First-principles data

Q: What does a learned potential, on slabs that it relaxed and DFT didn't give for NaSrB12 [Fm-3m]?
A: The mean surface energy γ of the equilibrium morphology (slabs relaxed by ML force field, not by DFT) is 2.04 J m⁻², the percentage area of the dominant form in the equilibrium habit, from slabs optimised with a machine-learned interatomic potential and not DFT is 64 %, the flatness of the equilibrium crystal shape from slabs relaxed with a machine-learning potential rather than DFT is 1, the elongation of the Wulff construction from slabs optimized with a machine learning interatomic potential but not with DFT is 1 and the equilibrium morphology sphericity (slabs optimised by ML potential, not by DFT) is 0.94.